First-principles data

Within r2SCAN+rVV10, the etch step (*Ge)(*GeH)2Ge• + Br2(g) → (*Ge)(*GeH)2GeBr + Br(g) (the dangling bond taking Br from Br2) on (110) surface of germanium with every outermost atom terminated by a single hydrogen atom (periodic slab with a lateral area of 1.36 nm²) (remark: not checked against measurements; without the halogen atom's spin-orbit coupling) is found to have an adsorption energy ΔE_ads of the unreacted species (more negative = more strongly bound) of -0.48 eV, an energy of the separated products relative to the separated reactants of -1.12 eV and an E(adsorbed products) − E(separated reactants) of -1.78 eV.

The etch step (*O)SiF3 + ClF3(g) → *OClF2 + SiF4(g) (ClF3 breaking the last Si-O back bond; once the site has reacted with 2 HF) on low-cristobalite SiO2(101) surface with 4.9 F per 100 Å² (periodic slab with a lateral area of 1.63 nm²) was studied in HSE06-D3(BJ)//r2SCAN+rVV10 with a ωB97M-V cluster correction (remark: not checked against measurements), where its adsorption energy ΔE_ads of the unreacted species (more negative = more strongly bound) equals -0.38 eV.

The etch step (*N)SiCl3 + Cl2(g) → *NCl + SiCl4(g) (Cl2 breaking the last Si-N back bond; once the site has reacted with 2 HCl) on β-Si3N4(0001) with 6.0 × 10¹⁴ Cl/cm² and 6.0 × 10¹⁴ NH/cm² (periodic slab with a lateral area of 1.50 nm²) was studied in HSE06-D3(BJ)//r2SCAN+rVV10 with a ωB97M-V cluster correction (remark: not checked against measurements; includes the strain of a crowded layer), where its adsorption energy ΔE_ads of the unreacted species (more negative = more strongly bound) equals -0.23 eV, its energy of the separated products relative to the separated reactants equals -0.64 eV, its E(adsorbed products) − E(separated reactants) equals -1.06 eV and its desorption energy of the gas-phase product equals 0.42 eV.

Within rev-vdW-DF2//r2SCAN+rVV10, the etch step COF2(g) → COF (on 1 Al and 1 O) + F (on 1 Al), with the surface's O-Al parted (COF2 breaking its C-F bond) on bare a-Al2O3 (periodic slab with a lateral area of 1.11 nm²) (remark: not checked against measurements; one patch of a glass that a learned potential made; the adsorbed state is a chemically bound adduct; the path starts from an adduct) is found to have an adsorption energy ΔE_ads of the unreacted species (more negative = more strongly bound) of -1.51 eV.

Within RPBE//r2SCAN+rVV10, the reaction Zn(CH3)2(g) → ZnCH3* + CH3* (dissociative adsorption; ZnCH3 goes to the P atom and CH3 to the In atom) at two top atoms that face each other across a trough (bare In and bare P) on clean InP(110) (1.47 nm² cell) (remark: not checked against measurements) is found to have an E_ads of the unreacted molecule (negative = bound) of 0.31 eV and a reaction energy ΔE, separated reactants → product of -0.04 eV.

The reaction SiH3(g) + H* → SiH4(g) (abstraction by a radical) at a surface Si atom that is rebonded to a step on H-covered Si(001)-2×1 with rebonded SB steps (4.73 nm² cell) was studied in HSE06-D3(BJ)//r2SCAN+rVV10 with a CCSD(T) cluster correction (remark: not checked against measurements; the surface has already gained unpaired spins), where its E_ads of the unreacted molecule (negative = bound) equals -0.60 eV.

Within r2SCAN+rVV10, the ligand transfer F* + SiHCl3 → Cl* + SiHFCl2, which hands Cl to a top Zn atom (originally bonded to 4 F and 1 O) on fluorinated wurtzite ZnO(10-10), with 11.9 F per nm² (1.34 nm² cell) (remark: not checked against measurements; the surface is metastable, as it has a lower form) is found to have an adsorption energy E_ads prior to reaction, with negative values for exothermic adsorption of -0.54 eV.

The ligand transfer F* + BCl3 → Cl* + BFCl2, which hands Cl to a top Al atom (originally bonded to 5 F; already with 1 Cl in place of as many F) on α-AlF3(01-12) at its fivefold site (1.92 nm² cell) was studied in r2SCAN+rVV10 (remark: not checked against measurements; other bonds change too), where its adsorption energy E_ads prior to reaction, with negative values for exothermic adsorption equals -0.85 eV.

The reaction H(g) + CH3* → CH2* + H2(g) (abstraction by a radical) at a surface C atom on otherwise hydrogen-terminated diamond(110) (H on an adjacent C, 1.07 nm² surface cell) was studied in r2SCAN+rVV10 (remark: not checked against measurements), where its E_ads of the unreacted molecule (negative = bound) equals -0.18 eV, its overall reaction energy, from separated reactants to separated products equals -0.61 eV, its reaction energy to the adsorbed product state, referenced to the separated reactants, before desorption equals -0.67 eV and its E_des of the gaseous product equals 0.05 eV.